Compound	Symmetry	Case	observed	Functional	Remark	Surface formation energy [J m-2]
SiC(11-20) surface	R-3m, rhombohedral	7.7 Å thick film	SiC (hexagonal, P63mc): mean surface energy = 3 J/m²	PET-OMat-S (machine-learned potential)	-	2.5
wurtzite InSb(11-20) surface	-	7.0 Å thick film	-	DFT (PBE)	-	0.3
VN(10-10) surface	P63/mmc, hexagonal	7.1 Å thick film	-	DFT (PBE)	-	2.1
BAl2P2As	Imm2	(100) surface, 3.7 Å film	-	PBE+D3(BJ)	doubtful: it includes the strain energy of another functional's geometry	0.9
orthorhombic YCrO3(100) surface	-	11.1 Å thick film	-	RPBE	not the ground state; doubtful: it includes the strain energy of another functional's geometry	1.3
zinc-blende AlSb(110) surface	-	8.7 Å thick film	-	PBE+D3	doubtful: it includes the strain energy of another functional's geometry	0.7
TaMo(100) surface	Cmmm, orthorhombic	9.7 Å thick film	-	PET-OMAD-S (machine-learned potential)	-	3.4
Y2ScAlO6(11-20) surface	R-3, rhombohedral	5.5 Å thick film	-	DFT (PBEsol)	-	1.1